Computed values

formula, symmetry, functional, remark, result
InY₃Se₂, Immm, r2SCAN+rVV10, -, C44 28.9 GPa; C55 80.1 GPa; C66 27.8 GPa
Hg5O4Br2, Ibam, r²SCAN, -, formation energy from the elements -0.45 eV atom⁻¹
NiMn3(PO4)4, Pm, HSE06, -, magnitude of the largest Mn magnetic moment within atomic spheres 3.29 μ_B; magnitude of the largest Ni magnetic moment within atomic spheres 1.66 μ_B
CrNi2Rh, P4/mmm, r²SCAN, -, CIELAB lightness 87; a* value -1; CIELAB yellow-blue coordinate b* -1; chroma C* 2
Zr6IrSn, Pm-3, r²SCAN, -, "number of electrons in occupied 4d states per Zr atom 3.1; zirconium 4d band centre (filled states only, Fermi level at zero) -1.44 eV; number of electrons in occupied 5d states per Ir atom 7.9; iridium 5d band centre (filled states only, Fermi level at zero) -2.50 eV; number of electrons in occupied 5s states per Sn atom 1.3; tin 5s band centre (filled states only, Fermi level at zero) -8.18 eV"
SnLaOS₂, P4/nmm, r²SCAN, "metallic, and in good metals electrons carry most of the heat", B/G ratio 2.08; v_l 4.39 km s⁻¹; transverse sound velocity 2.38 km s⁻¹; mean acoustic wave velocity 2.65 km s⁻¹; Debye temperature T_D 284 K; minimum phonon thermal conductivity 0.66 W/m·K
Ag₂SrSiSeS₃, P1, r²SCAN, -, electron effective mass along an axis tilted 2 degrees from [110] 0.20 m_e; electron effective mass along an axis tilted 5 degrees from [011] 0.29 m_e; electron effective mass along an axis tilted 6 degrees from [101] 0.45 m_e
VNiO₄, Cm, r2SCAN+U, -, m_e* (DOS) 4.4 m_e; N_c at 300 K 2.3e+20 cm^-3; separation between the lowest conduction band and the next one of the same spin 0.30 eV; energy separation to the opposite-spin conduction band minimum 1.14 eV; m_h* 2.8 m_e; m_dh* 3.5 m_e
CaRhP, P213, r²SCAN, -, B_0 101 GPa
Tl2BeSnF6, P1, r2SCAN + SOC, -, spin splitting of the valence band 6 meV; conduction-band spin splitting 210 meV
VInMg₂N₄, Pmn2₁, r²SCAN, -, average electron effective mass 3.40 m_e
MoWTe₂Se₂, P-6m2, HSE06, -, computed E_g (direct) 0.62 eV; computed band gap with SOC 0.30 eV; computed smallest same-k valence-to-conduction gap with SOC 0.30 eV